[DFT-PBEsol] W2CSi (Pmm2): formation energy per atom = 0.06 eV/atom